HSE06 run on Mg2Ca2AsSe2Cl (Imm2) finished: ΔHf = -1.60 eV/atom
PET-OMAD-S (machine-learned potential) run on Al2CuAsSe2 (I-4m2) finished: ΔHf = -0.54 eV/atom
LDA run on AlB3Sb2As2 (Cm) finished: ΔHf = 0.27 eV/atom
r²SCAN run on ordered Sc0.4In0.4Al0.2N (C2/m) finished: ΔHf = -1.03 eV/atom
r2SCAN+D3(BJ) run on ordered In0.5Al0.5S0.25Se0.75 (Cm) finished: ΔHf = -0.80 eV/atom
PET-OMat-S (machine-learned potential) run on AlNb2MoC2 (P3m1) finished: ΔHf = -0.38 eV/atom
HSE06 run on ordered ZnSe0.5Te0.5 (R3m) (remark: doubtful: it includes the strain energy of another functional's geometry) finished: ΔHf = -0.71 eV/atom
MS-B86bl run on Cu4AgNb (F-43m) finished: ΔHf = 0.07 eV/atom
PBEsol run on SrCaAu2Al2 (P-3m1) finished: ΔHf = -0.61 eV/atom
optB88-vdW run on Ga2Zn2S5 (P-3m1) finished: ΔHf = -0.77 eV/atom
HSE06 run on Co3Ru3NbTa (P4mm) finished: ΔHf = 0.04 eV/atom
PBEsol run on ZnSrBaO2Br2 (Cm) finished: ΔHf = -2.25 eV/atom
TPSS run on TlNa2PO4 (I-42m) (remark: doubtful: it includes the strain energy of another functional's geometry) finished: ΔHf = -1.94 eV/atom
WC run on Al3Ni2Pd (P4/mmm) finished: ΔHf = -0.72 eV/atom
rVV10 run on orthorhombic CuGeO3 (remark: not the ground state) finished: ΔHf = -1.28 eV/atom
PET-OMat-S (machine-learned potential) run on TiTaInC (P63mc) finished: ΔHf = -0.60 eV/atom
MACE-MPA-0 (machine-learned potential) run on Al2InBP4 (P3m1) finished: ΔHf = -0.20 eV/atom
r²SCAN run on Sn5Pb4Si3 (P3m1) finished: ΔHf = 0.25 eV/atom
HSE06 run on CoFI (P21/m) (remark: doubtful: it includes the strain energy of another functional's geometry) finished: ΔHf = -1.55 eV/atom
r2SCAN+rVV10 run on ZrMo2Si6 (C222) finished: ΔHf = -0.45 eV/atom
r²SCAN run on TiTaN (P-3m1) finished: ΔHf = -1.22 eV/atom
HSE06 run on Hf2SrPb2O7 (I4/mmm) finished: ΔHf = -2.60 eV/atom
PBEsol run on ZrSnI6 (R-3) finished: ΔHf = -0.96 eV/atom
PBEsol run on zinc-blende BeTe finished: ΔHf = -0.36 eV/atom